Q: What does revTPSS give for IrPd$_3$Ge$_2$Si$_2$ [Pm, no. 6] (remark: doubtful: it includes the strain energy of another functional's geometry)?
A: The formation energy is -0.56 eV per atom.

Q: What does HSE06 give for AgAuTe [C2/m] (remark: doubtful: it includes the strain energy of another functional's geometry)?
A: The formation energy is -0.10 eV per atom.

Task: estimate the optB86b-vdW result for MnCu$_2$Al Heusler alloy (remark: doubtful: it includes the strain energy of another functional's geometry).
Answer: formation energy -0.10 eV per atom

Task: estimate the r2SCAN+D3(BJ) result for TiS$_3$ [Cmcm, no. 63].
Answer: formation energy -1.24 eV per atom

Q: What does MS-B86bl give for Nb$_6$SeS$_3$ [Amm2, no. 38] (remark: doubtful: it includes the strain energy of another functional's geometry)?
A: The formation energy is -0.66 eV per atom.

Task: estimate the BEEF-vdW result for Ta$_3$NbNi$_{16}$Al$_4$ [P$\bar{4}$3m, no. 215] (remark: doubtful: it includes the strain energy of another functional's geometry).
Answer: formation energy -0.29 eV per atom

Q: What does PET-MAD-S 1.6+D3(BJ) (machine-learned potential) give for a two-dimensional (2D) nanosheet of CuAlTe$_2$ [Pm, no. 6] (1 layer)?
A: The formation energy is -0.27 eV per atom.

Task: estimate the r2SCAN result for CsPbInBr$_4$Cl$_2$ [C2, no. 5].
Answer: formation energy -1.46 eV per atom

Q: What does PBEsol give for RhCo$_2$Al$_3$ [P4/mmm, no. 123]?
A: The formation energy is -0.76 eV per atom.

Task: estimate the rVV10 result for a two-dimensional (2D) nanosheet of Zr$_3$TiTe$_8$ [R$\bar{3}$m, no. 166] (1 layer).
Answer: formation energy -0.66 eV per atom

Task: estimate the PET-OMat-S (machine-learned potential) result for MnFeGa [I4mm].
Answer: formation energy -0.06 eV per atom

Q: What does PBEsol give for Ba2CN2Br2 [C2/m]?
A: The formation energy is -1.54 eV per atom.

Q: What does PET-OMat-S (machine-learned potential) give for FeAl [Imma, no. 74]?
A: The formation energy is -0.29 eV per atom.
In experiments on FeAl (B2, Pm-3m), the formation enthalpy is -50 kJ/mol.

Q: What does PET-OMAD-S (machine-learned potential) give for InAlPAs [Cm]?
A: The formation energy is -0.34 eV per atom.

Q: What does MS-PBEl give for MnNiS$_4$ [C2/m, no. 12] (remark: doubtful: it includes the strain energy of another functional's geometry)?
A: The formation energy is -0.36 eV per atom.

Q: What does PET-OMat-S (machine-learned potential) give for CaAuZn$_3$ [I4mm, no. 107]?
A: The formation energy is -0.40 eV per atom.

Q: What does PBEsol give for HgAuCu$_4$Sb$_2$S$_8$ [Amm2, no. 38]?
A: The formation energy is -0.18 eV per atom.

Q: What does r2SCAN+rVV10 give for InGaSeTe [P6$_3$mc, no. 186]?
A: The formation energy is -0.53 eV per atom.

Q: What does SCAN+rVV10 give for W$_2$O$_3$I$_4$ [C2/m, no. 12]?
A: The formation energy is -1.26 eV per atom.

Task: estimate the PET-OMat-S (machine-learned potential) result for ZrTiNbSb [I4/mmm, no. 139].
Answer: formation energy -0.33 eV per atom

Q: What does r2SCAN+SOC give for Ga4AlPSb4 [Imm2] (remark: doubtful: it includes the strain energy of another functional's geometry)?
A: The formation energy is -0.27 eV per atom.

Q: What does LDA give for Ti$_5$GeSb$_2$ [I4/mcm, no. 140] (remark: doubtful: it includes the strain energy of another functional's geometry)?
A: The formation energy is -0.66 eV per atom.

Q: What does MACE-MPA-0 (machine-learned potential) give for Mn$_3$Co$_2$Ge$_3$ [P6$_3$/mcm, no. 193]?
A: The formation energy is -0.18 eV per atom.

Q: What does MS-B86bl give for HfRhGe [P$\bar{6}$2m, no. 189] (remark: doubtful: it includes the strain energy of another functional's geometry)?
A: The formation energy is -0.95 eV per atom.